Simulation summary

Formula	Case	Theory	Aluminum-27 nuclear quadrupole coupling eQV_zz/h [MHz]	Spin-up minus spin-down electron count in the atom's Voronoi cell [electrons]
AlN	Ir_Al, charge -1, spin 3/2, about C3v symmetry, nucleus: Al with 4 N at 1.85 to 1.90 Å, 3.2 Å from the atom with the most spin, mean of 3 alike	PBEsol on HSE06 geometries	-2.79	0.014